Simulation summary

Y,Ce-codoped polar orthorhombic (Pca2_1) Hf<sub>0.5</sub>Zr<sub>0.5</sub>O<sub>2</sub> with Y on 12.5% and Ce on 6.25% of the cation sites and compensating vacancies on 3.12% of the O sites, stress-free, one quasi-random Hf13Zr13Y4Ce2O62 cell; GGA-PBEsol (remark: the polar phase is strongly distorted; a more distorted form of the stress-free polar phase is lower); mean static permittivity (at fixed strain) 30.7; static permittivity along the long axis a (at fixed strain) 24.7; static permittivity along b (at fixed strain) 29.6; static permittivity along the polar axis c (at fixed strain) 37.9
isolated Ni⁰–Sb⁰ atom pair, lowest electronic state found, spin-unrestricted; scalar-relativistic Hartree-Fock (remark: unlike r2SCAN's); net number of unpaired spins (1.5 Å apart) 3; net number of unpaired spins (1.6 Å apart) 3; net number of unpaired spins (1.8 Å apart) 3; net number of unpaired spins (2 Å apart) 3; net number of unpaired spins (2.2 Å apart) 5
Σ37 (610)[001] symmetric tilt grain boundary in fcc Ir; RPBE (remark: the same calculation in r2SCAN missed its lab check); grain boundary energy 1.726 J/m²
amorphous InGaZnO4 (cooled at 3 K/ps), O atom (neighbours Ga at 1.88 Å (which has 4 O), Ga at 1.94 Å (4 O), Zn at 2.18 Å (4 O), In at 2.31 Å (5 O); 2.68 Å from the defect) at an O vacancy (charge +2; the missing O was bonded to 1 In, 2 Ga and 1 Zn; nearest metals In at 2.2 Å, Zn at 2.4 Å, Ga at 2.5 Å, Ga at 2.8 Å and In at 3.1 Å); LAK with a full core hole on r2SCAN geometries (remark: such values missed their lab check; a learned potential made the glass); shift of the onset of the O K-edge absorption (relative to the same atom without the defect) -0.06 eV; shift of the centroid of the O K-edge absorption (relative to the same atom without the defect) -0.04 eV
isolated Mg⁰–Ar⁰ atom pair, lowest electronic state found, classical scattering by the repulsive part of the potential, by centre-of-mass energy; scalar-relativistic MP2 (remark: not checked against measurements); momentum-transfer cross section (at 100 eV) 3.12 Å²; momentum-transfer cross section (at 300 eV) 1.56 Å²; momentum-transfer cross section (at 1000 eV) 0.706 Å²; momentum-transfer cross section (at 3000 eV) 0.287 Å²
NiAl (nickel monoaluminide) (No. 221), one H atom captured by the Ni monovacancy, H next to 1 Ni; r2SCAN+rVV10 on rescaled r2SCAN geometries (remark: not checked against measurements); binding energy of interstitial H to the vacancy (positive if they attract, without zero-point energy) 0.39 eV; binding energy of interstitial H to the vacancy (positive if they attract, with zero-point energy from r2SCAN) 0.39 eV
amorphous InZnO_x (In/Zn = 1/2), Zn atom (bonded to 5 O; 2.75 Å from the defect) at interstitial H (charge -1; as H on metal; nearest metals Zn at 1.7 Å, Zn at 1.7 Å, Zn at 1.8 Å, Zn at 2.8 Å and In at 3.2 Å); r²SCAN (remark: such values missed their lab check; a learned potential made the glass; it may ionize in a larger cell; usually not the lowest form at this charge); quadrupole coupling C_Q of ⁶⁷Zn -14.6 MHz; field-gradient asymmetry η 0.40
the gas-phase reaction CHCCHCCF2 → CHCCCCF2 + H; r2SCAN-D4//PBE0-D3(BJ); reaction enthalpy at 298 K 304.5 kJ/mol